Calculated properties

Formula & Case & Method & Remark & Free surface segregation energy E_seg (bulk Mo substitutional reference, as-cleaved solute site, exothermic negative) [eV] \\
\hline
Pt at the Σ9 (114)[1-10] symmetric tilt grain boundary in bcc Mo & one solute atom per 0.84 nm² & r2SCAN meta-GGA & not checked against measurements & -1.73 \\